At the r²SCAN+SOC level, YZr₂N₃ (yttrium zirconium nitride) in P-3m1 shows a ΔE_f of -2.0 eV per atom.
According to SevenNet-l3i5 (machine-learned potential), MgCo2B2 in I4/mmm has a single-crystal elastic constant C44 of 39.33 GPa, a Poisson's ratio (Hill) of 0.349, a polycrystalline longitudinal sound velocity of 7.013 km s⁻¹, a shear sound speed (polycrystalline) of 3.374 km s⁻¹ and a Debye temperature from elastic constants of 516.2 K.
According to PBEsol, VMn₂GeN in I4/mcm has a ΔE_f of -0.6 eV per atom.
According to WC, a (101) slab of Ag-Cu compound AgCu₄ in P4/nmm (slab thickness = 10.7 Å) has a vacuum work function of 4.3 eV.
At the AM05 level, the Ca-Hf-Cu-Al compound CaHfCu₄Al₂ in P-6m2 shows a mean density of states in a window of roughly ±0.4 eV centred on E_F of 0.449 states/eV per atom.
According to PBEsol, the (001) surface of NbNi2 in I4/mmm (7.8 Å film) has a calculated band-gap energy of 0.0 eV.
According to PBEsol+DMFT, a (100) slab of Ru-Co-Ni compound RuCoNi in C2/m (slab thickness = 5.2 Å) has a largest persistent d-electron local moment in the paramagnet of 1.155 μ_B, a largest instantaneous d-shell magnetic moment of 1.754 μ_B and a QP mass enhancement of 2.622.
According to LDA, the (001) surface of ZrCrB in P4/nmm (20.1 Å film) has a mean density of states in a window of roughly ±0.2 eV centred on E_F of 0.594 states/eV per atom.
At the LDA level, a neutral In vacancy (V_In) (site 3 of 3) in YSc₂In₃N₆ (yttrium scandium indium nitride) in Pmm2 (24-atom simulation cell, with respect to the elemental phases) (remark: doubtful: it includes the strain energy of another functional's geometry) shows an E_f of 4.4 eV.
At the PBEsol level, a thin (100)-oriented layer of Mg-Ag-Cu compound MgAg₂Cu (t_film ≈ 10 Å, surface ∥ parent {110}_tet, Cd replacing the outermost Ag) shows a vacuum work function of 4.1 eV.
According to r²SCAN+rVV10, the Pt-Ni compound Pt₂Ni₃ in I4/mmm has a calculated band-gap energy of 0.0 eV.
At the r2SCAN level, a (111) slab of Rh-In compound RhIn₂ in Fm-3m (slab thickness = 7.2 Å) shows an average nearest-neighbor distance ⟨d_NN⟩ of 2.700 angstrom, a z_max − z_min of the slab's atomic positions of 5.301 angstrom and a minimum interatomic distance of 2.695 angstrom.
According to TM, a thin (001)-oriented layer of Sc₃GeS₂ (approx. thickness: 11 Å, orientation: {110} (parent cubic basis), substitution: Y for outermost Sc) has a vacuum work function of 2.4 eV.
At the HSE06 level, Al2InAs3 in Cmc21 shows a volumetric mass density of 4.433 g/cc, an average nearest-neighbor distance ⟨d_NN⟩ of 2.486 angstrom, an a of 12.31 angstrom, a b-axis length of 7.109 angstrom, a cell length c of 6.741 angstrom and an average nearest-neighbor distance around In (CN = 4) of 2.640 angstrom.
According to HSE06, Sc2NS in P63/mmc has a mean density of states in a window of roughly ±0.4 eV centred on E_F of 0.301 states/eV per atom.
According to r2SCAN, a (10-10) slab of Lu-Rh-Sn compound LuRhSn in P-62m (slab thickness = 19.5 Å) has an average nearest-neighbor distance ⟨d_NN⟩ of 2.773 angstrom, a z_max − z_min of the slab's atomic positions of 17.86 angstrom and a minimum interatomic distance of 2.682 angstrom.